First-principles data

Task: estimate the r2SCAN+U, with Eu²⁺ and U = 5 eV result for Eu1 Rh2 Sb1 [Cmcm, no. 63].
Answer: r2SCAN+U energy of the lowest unoccupied 4f state 9.0 eV and highest filled 4f level in r2SCAN+U -0.9 eV

Task: estimate the r²SCAN result for LiSbS2 [Pnma].
Answer: cell volume per atom 22.4 Å^3/atom

Q: What does r²SCAN give for MnNi [Pnma]?
A: The ρ_calc is 7.92 g/cc, the cohesive energy (E_coh) is 4.14 eV atom⁻¹ and the density of states at the Fermi energy is 0.411 per eV per atom.

Task: estimate the r2SCAN+rVV10 result for Ca1 H4 N2 [I4_1/amd, no. 141].
Answer: ρ_calc 1.79 g/cc, E_hull (compound itself excluded from the hull) -80 meV per atom and cohesive energy (E_coh) 3.72 eV atom⁻¹
As measured, it has a density of 1.74 g/cm³ (anatase type, pycnometry).

Q: What does r2SCANh give for Li5 O5 Sb1 [C2/m, no. 12]?
A: The heat of formation is -2.04 eV atom⁻¹.

Q: What does an optimally tuned hybrid (PBE-based) give for Bi2 O1 S2 [P4/nmm, no. 129]?
A: The tuned fraction of short-range exact exchange is 22.5 % and the ⟨r²⟩ − ⟨r⟩² of the Wannier function used for tuning is 2.82 Å².

Task: estimate the r²SCAN result for Sr4Fe2Ti2O11 [Cc].
Answer: net magnetization 0.00 Bohr magnetons per atom

Task: estimate the DD-r2SCANH with spin-orbit coupling result for Cl6 Te1 Tl2 [Fm-3m, no. 225].
Answer: calculated energy gap 3.72 eV

Task: estimate the GGA-PBE result for YbO [Fm-3m] (no spin).
Answer: heat of formation -2.82 eV atom⁻¹

Task: estimate the r²SCAN result for Co1 Fe1 La1 Si2 [I-4m2, no. 119].
Answer: cell volume per atom 16.4 Å^3/atom

Q: What does r²SCAN give for As2 Lu1 Mg1 Ni2 [P6_3/mmc, no. 194]?
A: The net magnetization is 0.00 Bohr magnetons per atom.

Q: What does HSE give for Na7LiGe2O8 [P-1]?
A: The calculated energy gap is 4.76 eV.

Q: What does r2SCAN+rVV10 give for Li1 O2 [R-3m, no. 166]?
A: The ρ_calc is 2.43 g/cc, the E_hull (compound itself excluded from the hull) is 33 meV per atom and the cohesive energy (E_coh) is 3.47 eV atom⁻¹.

Q: What does GGA-PBE give for O6 Sr3 Te1 [P2_1/c, no. 14]?
A: The heat of formation is -2.31 eV atom⁻¹.

Q: What does r2SCAN+rVV10 give for Br6 Cr1 Sc1 [P-31c, no. 163]?
A: The maximum on-site magnetic moment is 2.84 μ_B, the magnetic polarization J is 0.00 T and the magnetic energy difference ΔE = E_other − EFM (lowest-energy other order) is -1 meV per magnetic atom.

Task: estimate the r²SCAN result for Ba2 Cd1 O3 [Pnma, no. 62].
Answer: cell volume per atom 18.9 Å^3/atom